Relaxed structures from a DFT study of the reaction O-H* + Sn(OMe)4 → O-Sn(OMe)3* + MeOH (first ligand exchange) on hydroxylated bixbyite In2O3(111), with 3.4 bridging OH per nm²

They can include metastable forms and reference structures, such as a clean host or a free molecule. Learned potentials proposed many of the starting structures, and made any amorphous part.

A slab (C4H24In48O82Sn), relaxed in r2SCAN+rVV10 with the first 49 atoms held:
159
Lattice="14.3236 0 0 -7.1618 12.4046 0 0 0 27.5" pbc="T T F"
H 4.276 0.312 6.001
H 11.913 3.546 6
H 5.291 8.563 6
H 0.086 6.326 6.257
H -1.729 9.163 6.256
H 1.632 9.319 6.257
O 4.125 0.157 6.938
O 12.12 3.493 6.937
O 5.232 8.755 6.94
O -0.043 6.332 7.211
O 1.694 9.202 7.21
O -1.659 9.272 7.21
O 3.449 5.996 7.622
O -3.696 6.416 7.621
O 0.241 12.394 7.621
O 8.838 3.029 7.812
O 5.363 3.233 7.812
O 7.277 6.14 7.812
O 10.528 0.13 7.859
O 2.008 3.218 7.858
O 8.942 9.052 7.859
In -1.904 5.331 8.169
In 3.492 8.091 8.17
In -1.595 11.385 8.169
In 3.666 1.933 8.328
In 7.031 1.986 8.265
In 10.812 2.209 8.328
In 9.084 5.096 8.264
In 5.364 5.319 8.264
In 7 8.26 8.328
In -0.003 8.269 8.389
In 1.7 5.216 8.525
In -3.497 8.32 8.525
In 1.79 11.269 8.525
In 0.347 2.245 8.673
In -5.394 10.978 8.673
In 5.04 11.583 8.672
O 1.87 0.644 8.817
O 12.826 1.298 8.816
O 6.782 10.46 8.818
O -0.257 4.351 9.133
O 3.517 10.007 9.134
O -3.268 10.448 9.133
O 5.279 0.783 9.196
O 11.002 4.181 9.196
O 5.198 7.437 9.195
O -1.653 7.294 9.305
O 1.667 7.327 9.305
O -0.021 10.185 9.306
O 7.336 2.219 10.341
O 5.474 4.935 10.315
O 8.724 5.194 10.335
O 10.545 1.831 10.542
O 3.466 2.352 10.501
O 7.469 8.203 10.517
O 1.922 4.885 10.679
O -3.871 8.29 10.709
O 1.956 11.65 10.706
O 0.281 2.021 10.841
O -5.549 11.126 10.839
O 5.247 11.645 10.844
In 2.043 0.867 11.133
In 6.891 10.185 11.141
In 5.399 1.298 11.187
In 12.535 1.338 11.17
In 10.507 4.042 11.206
In 5.581 7.063 11.199
In -0.009 4.14 11.31
In -3.546 10.329 11.346
In 3.554 10.325 11.337
In 7.169 4.113 11.372
In 3.809 4.231 11.413
In 0.235 10.512 11.405
In 8.781 1.19 11.539
In 1.766 6.943 11.463
In 8.921 6.98 11.46
In -2.04 7.415 11.493
O -0.301 6.245 11.772
O 5.199 9.043 11.897
O 1.786 9.077 11.88
O -1.55 9.559 11.928
O -3.286 12.396 11.903
O -1.936 3.375 11.955
O 6.879 0.052 12.115
O 10.845 5.922 12.122
O 3.758 6.419 12.054
O 5.575 3.041 12.348
O 8.909 3.284 12.394
O 7 6.015 12.377
O 12.626 0.927 13.313
O 1.612 0.995 13.276
O 7.197 10.486 13.278
O 3.307 4.076 13.418
O 0.256 3.942 13.484
O 9.026 7.467 13.462
O -3.906 10.181 13.487
O 3.619 10.635 13.498
O 9.061 0.794 13.629
O 1.52 6.932 13.745
O -1.856 7.589 13.789
In -0.334 6.023 13.965
In -1.699 3.04 14.118
In 2.161 9.014 14.058
In 5.42 9.412 14.065
In -3.771 12.364 14.053
In -1.842 9.64 14.22
In 7.15 12.401 14.202
In 7.093 0.239 14.272
In 3.52 6.037 14.267
In -3.656 6.338 14.314
In 5.165 3.23 14.416
In 8.755 9.292 14.449
O 0.519 10.381 14.4
In 10.861 0.118 14.49
In 1.873 2.948 14.455
In 8.988 2.987 14.484
In 7.288 6.294 14.451
O 3.947 8.054 14.6
O -1.904 11.697 14.593
O 7.01 2.317 14.816
O -1.999 5.038 14.787
O 8.98 5.068 14.907
O 5.465 5.262 14.883
O 3.641 1.861 15.024
O 10.891 2.233 15.06
O 6.953 8.31 15.054
O 0.012 1.943 15.393
O -5.506 11.433 15.385
O 5.525 11.429 15.376
O -4.056 8.169 15.642
O 2.184 4.783 15.678
O 1.705 8.724 16.221
O 2.605 11.564 16.212
H -0.131 1.946 16.346
O -1.136 9.465 16.335
H 5.508 11.297 16.33
H -5.428 11.574 16.334
O 7.27 0.013 16.484
Sn 0.696 10.465 16.492
H 2.382 4.725 16.617
H -1.657 7.478 16.628
H -4.051 8.107 16.6
H 5.253 0.479 16.727
H 2.439 12.305 16.809
H 2.745 7.156 17.042
H 3.595 8.706 17.106
C 2.617 8.23 17.199
C -1.361 8.36 17.204
C 6.189 0.493 17.288
H 6.417 1.521 17.58
H -0.459 8.12 17.771
H -2.155 8.6 17.92
H 2.21 8.405 18.197
H -1.072 12.276 18.182
O 0.704 10.345 18.48
H 1.347 12.29 18.917
H 2.551 11.011 19.187
C 1.478 11.245 19.234
H 1.165 11.181 20.281

A slab (C3H20In48O81Sn), relaxed in r2SCAN+rVV10 with the first 49 atoms held:
153
Lattice="14.3236 0 0 -7.1618 12.4046 0 0 0 27.5" pbc="T T F"
H 4.276 0.312 6.001
H 11.913 3.546 6
H 5.291 8.563 6
H 0.086 6.326 6.257
H -1.729 9.163 6.256
H 1.632 9.319 6.257
O 4.125 0.157 6.938
O 12.12 3.493 6.937
O 5.232 8.755 6.94
O -0.043 6.332 7.211
O 1.694 9.202 7.21
O -1.659 9.272 7.21
O 3.449 5.996 7.621
O -3.697 6.417 7.621
O 0.241 12.394 7.621
O 8.838 3.029 7.812
O 5.363 3.233 7.812
O 7.277 6.14 7.812
O 10.528 0.131 7.859
O 2.008 3.218 7.858
O 8.942 9.053 7.859
In -1.904 5.331 8.169
In 3.492 8.091 8.17
In -1.595 11.385 8.169
In 3.666 1.933 8.328
In 7.031 1.986 8.265
In 10.812 2.209 8.328
In 9.084 5.096 8.264
In 5.364 5.319 8.264
In 7 8.26 8.328
In -0.003 8.269 8.389
In 1.7 5.216 8.525
In -3.497 8.32 8.525
In 1.79 11.269 8.525
In 0.347 2.245 8.673
In -5.394 10.978 8.673
In 5.04 11.583 8.672
O 1.87 0.644 8.817
O 12.826 1.298 8.816
O 6.782 10.46 8.818
O -0.257 4.351 9.133
O 3.517 10.007 9.134
O -3.268 10.448 9.133
O 5.279 0.783 9.196
O 11.002 4.181 9.196
O 5.197 7.437 9.195
O -1.653 7.294 9.305
O 1.667 7.327 9.305
O -0.021 10.185 9.306
O 7.327 2.219 10.337
O 5.454 4.947 10.32
O 8.712 5.181 10.331
O 3.475 2.344 10.516
O 7.444 8.215 10.531
O 10.549 1.824 10.551
O 1.951 4.885 10.677
O -3.912 8.265 10.684
O 1.951 11.65 10.717
O 0.307 2.032 10.834
O -5.56 11.137 10.849
O 5.256 11.651 10.85
In 12.564 1.363 11.123
In 2.062 0.87 11.155
In 5.406 1.286 11.204
In 10.495 4.028 11.207
In 5.57 7.067 11.205
In 6.89 10.187 11.183
In 0.013 4.148 11.301
In -3.578 10.319 11.319
In 3.574 10.329 11.306
In 7.16 4.11 11.366
In 3.82 4.225 11.448
In 1.788 6.93 11.445
In 8.76 1.184 11.537
In 8.897 6.97 11.461
In -2.07 7.37 11.452
In 0.256 10.497 11.477
O -0.281 6.248 11.751
O 1.898 9.033 11.768
O -1.6 9.529 11.771
O -1.921 3.395 11.931
O 5.189 9.042 11.95
O -3.267 12.38 11.952
O 10.811 5.904 12.123
O 3.763 6.443 12.121
O 6.879 0.084 12.175
O 5.567 3.056 12.346
O 8.897 3.254 12.39
O 6.989 6.004 12.373
O 1.64 1.007 13.293
O 12.759 0.974 13.252
O 7.17 10.497 13.328
O 3.313 4.112 13.45
O 0.286 3.964 13.476
O 8.987 7.471 13.458
O -3.866 10.162 13.475
O 3.614 10.688 13.513
O 9.138 0.754 13.625
O -1.891 7.555 13.71
O 1.481 6.99 13.791
O 0.35 10.223 13.787
In -0.35 6.04 13.939
In 2.077 9.088 13.934
In -1.774 9.616 13.971
In -1.642 3.097 14.093
In 5.363 9.403 14.11
In -3.766 12.344 14.102
In -7.11 12.402 14.25
In 7.247 0.093 14.35
In 11.032 0.251 14.268
In 3.489 6.085 14.322
In 10.64 6.344 14.328
In 5.209 3.228 14.42
In 7.281 6.294 14.45
In 1.904 2.96 14.467
In 8.976 2.977 14.486
In 8.765 9.277 14.489
O 7.032 2.24 14.794
O -1.991 5.061 14.795
O 3.755 8.175 14.769
O -1.897 11.634 14.763
O 8.962 5.05 14.876
O 5.447 5.286 14.884
O 3.68 1.865 14.999
O 10.94 2.271 14.972
O 6.898 8.303 15.03
O 0.048 1.957 15.4
O -5.479 11.38 15.382
O 5.46 11.548 15.399
O 2.172 4.809 15.694
O -4.221 8.018 15.72
H 0.102 8.232 16.224
H -3.505 8.455 16.201
O -1.663 9.351 16.187
H -5.014 11.507 16.235
H -0.075 1.965 16.355
H 5.481 11.495 16.361
O 0.307 12.004 16.363
H 2.34 4.789 16.641
H -1.391 7.357 16.662
C -0.862 8.312 16.748
Sn -1.436 11.32 16.841
O -3.369 11.893 17.084
H 3.504 1.467 17.624
H -0.658 8.518 17.8
C 3.488 0.466 18.071
H 2.488 0.27 18.474
O -1.151 10.853 18.746
H 4.191 0.438 18.91
H -3.115 10.127 18.963
C -2.165 10.227 19.503
H -1.844 9.223 19.807
H -2.359 10.806 20.413
